DFT results

Calculations on the band of the bend of OH bonded to Si (the highest in wavenumber of 3 such; one mode per cell) at the reacting site after the step O-H* + SiMe2(NMe2)2 → O-SiMe(NMe2)2* + CH4 on α-cristobalite SiO2(101) slab bearing 4.9 single silanols (≡Si-OH) per square nanometer of surface (supercell cross-section 1.6 nm²) with r²SCAN+rVV10 (remark: the product may have lower forms) yield a contribution of the assigned motion to the band of 76 %.
With ωB97M-V/SMD//B3LYP-D4, we obtain for the third transition state in the aqueous cleavage of the Si-F bond of Si(OSiH3)3-F (a cluster model of fluorinated SiO2) by water (helped by NH4⁺) (3 further explicit waters, etchant at 1 mol/L, associative path; at this point: Si-F breaks) a Si–F(leaving group) Wiberg bond index of 0.16, a net atomic charge of the silicon centre from intrinsic atomic orbitals of 1.91 e and an IAO charge on the leaving F of -0.64 e.
With harmonic transition-state theory on RPBE//rev-vdW-DF2, we obtain for the loss of one CH$_{3}$CH(CH$_{2}$)CH$_{3}$ ligand from Al(CH$_{3}$CH(CH$_{2}$)CH$_{3}$)2(Cp)* to give Al(CH$_{3}$CH(CH$_{2}$)CH$_{3}$)(Cp)* and CH$_{3}$CH(CH$_{2}$)CH$_{3}$* on the Al/Co termination of CoAl(110) a log10(k_1/s⁻¹), forward step, T = 200 °C of 8.3, a log10(k_1/s⁻¹), forward step, T = 300 °C of 9.0, a log10(k_1/s⁻¹), forward step, T = 400 °C of 9.6 and a log10 of the probability of reaction per surface impingement from the gas at 300 °C of -8.1.
Calculations on cyclo-SiSiSi_ads at the Rh(211) surface with rev-vdW-DF2 (remark: this method missed its lab check; an adsorbate's atoms are at most weakly bonded to each other; some starts fell apart, so it may be short-lived) yield a formation energy ΔE_f with respect to gaseous SiH4 and H2 of -3.34 eV.
With DFT (LDA), we obtain for ZrO2 (polar orthorhombic Pca2₁) doped with La on 12.5% of the cation sublattice and charge-balanced by vacancies on 3.12% of O sites (zero stress, single Zr28La4O62 SQS, single domain, axis 1 ∥ long axis, axis 3 ∥ P (fluorite reference)) (remark: not checked against measurements; the polar phase is strongly distorted) a stiffness tensor element c44 of 61 GPa, a stiffness tensor element c55 of 60 GPa and a stiffness tensor element c66 of 78 GPa.
With scalar-relativistic r²SCAN, we obtain for an isolated pair of neutral Cr and Rh atoms (lowest electronic state found) an energy separation of the two lowest-lying electronic configurations found at an internuclear distance of 1.6 Å of 0.18 eV, an energy separation of the two lowest-lying electronic configurations found at an internuclear distance of 1.8 Å of 0.31 eV and an energy separation of the two lowest-lying electronic configurations found at an internuclear distance of 2 Å of 0.21 eV.
Calculations on the gas-phase dissociative electron attachment e⁻ + TaCl3(OiPr) → TaCl3 + OiPr⁻ with ωB97M-V//ωB97X-D3(BJ) (remark: not checked against measurements; a ground state's spin is unsure; spin-contaminated) yield a thermochemical onset at 0 K of 2.82 eV.
With DFT-r2SCAN, we obtain for interstitial C in diamond cubic Si [Fd-3m] (charge -1, Cs symmetry, atom: the defect's C, with 3 Si as neighbours) a single-atom spring constant k_max along the stiffest direction with all other atoms clamped of 36.2 eV/Å², a middle eigenvalue of the on-site force-constant matrix with all other atoms held fixed of 25.0 eV/Å² and a minimum principal value of the onsite force-constant tensor Φ_ii (all other atoms clamped) of 1.98 eV/Å².
Calculations on the gas-phase ion-pair formation e⁻ + W(CO)4(OH2) → W(CO)4⁻ + H2O⁺ + e⁻ with ωB97M-V//ωB97X-D3(BJ) (remark: not checked against measurements) yield a thermochemical onset at 0 K of 11.78 eV.
Calculations on amorphous InGaZnO4 with one added Ca atom (charge state +2, averaged over cells) with DFT-r2SCAN (remark: a learned potential made the glass) yield a QTAIM charge of Ca at the transition state of migration of 1.53 e, a M_tot (migration transition state) of 0 μB, a closest-atom distance from Ca in the transition-state configuration for migration of 2.12 Å and a deformation energy of the glass at the diffusion transition state of 3.62 eV.
Calculations on a Zn atom (bonded to 3 O and 1 H; to 4 O without the defect; 1.71 Å from the defect) at interstitial H (charge -1; as H on metal; nearest metals Zn at 1.6 Å, Zn at 1.7 Å, Zn at 2.4 Å, Zn at 2.6 Å and Zn at 3.1 Å) in a-InZnO (In:Zn = 1:5) with HSE06 on r²SCAN geometries (remark: such values missed their lab check; a learned potential made the glass; usually not the lowest form at this charge) yield a C_Q(⁶⁷Zn) of 35.1 MHz.
With LAK on r²SCAN geometries, we obtain for an O atom (bonded to 1 In, 1 Ga and 1 Zn; 3.57 Å from the defect) at interstitial H (charge +1; as a hydroxyl; nearest metals Ga at 2.4 Å, In at 2.7 Å, Ga at 2.8 Å, In at 2.8 Å and In at 2.8 Å) in amorphous In-Ga-Zn-O (In:Ga:Zn = 4:2:3) (remark: such values missed their lab check; a learned potential made the glass) a C_Q (e²qQ/h) of ¹⁷O of 5.25 MHz.
With ωB97M-V//ωB97X-D3(BJ), we obtain for the gas-phase dissociative ionization e⁻ + ZrCl(NMe2) → Zr(NMe2)⁺ (rearranged) + Cl + 2 e⁻ (remark: not checked against measurements; a ground state's spin is unsure) a thermochemical onset at 0 K of 10.92 eV.
Calculations on bilayer H-MoSTe (top, S-Mo-Te upward)/MoSe2 (bottom) with stacking order AbA CbC (stacking notation starts at the bottom, capitals mark anions, common in-plane lattice imposed on the layers) with r²SCAN+rVV10 (remark: not checked against measurements) yield an energy difference ΔE with respect to the AbA BaB stacking order of 8.78 meV per unit cell, an interlayer separation measured between the facing planes of atoms of 3.150 Å, a potential step (top vacuum minus bottom vacuum) of 1412.2 mV, an interlayer shear mode (SM) frequency for rigid layers of 15.0 1/cm, a layer-breathing phonon frequency with the layers treated as rigid of 27.3 1/cm and a net number of electrons transferred per unit area from the lower layer to the upper layer of 3.86 ×10¹² cm⁻².
With RPBE, we obtain for the bcc W(110)/TaN(111)/bcc W(110) junction with 7 atomic layers of N-terminated rock-salt TaN (stacking sequence from the bottom, 6:5:6 surface-cell match, coherency strain at most 1.3%, relative azimuthal rotation of close-packed rows between neighbours 19° then 19°) (remark: the same calculation in r2SCAN missed its lab check; an idealized interface; a lower structure may exist) a work of adhesion between the TaN and the upper W of 1.87 J m⁻².
With HSE06 ΔSCF on r²SCAN+rVV10 geometries, we obtain for a surface Zn atom (bonded to 5 O; 1.2 Å below the adsorbate-free surface's top heavy atom; one of 2 alike) beside the adsorbed product of the step OH* + EtSH → SEt* + H2O on hydroxylated wurtzite ZnO(0001), with 5.6 bridging OH per nm² (coverage 0.92 per nm²) (remark: its lab check passed, but had no case like this; the slab has an unscreened polarization field; the slab's own field lowers the top's lines by roughly 0.2 eV against the substrate's; the product may have lower forms) a Zn 2p3/2 binding energy shift relative to the substrate peak of 0.20 eV.